Computed values

Q: What does PBE+U give for LaAgCrO4 (P4/nmm, no. 129)?
A: The lattice parameter along the a axis is 3.960 Å and the cell length c is 12.35 Å.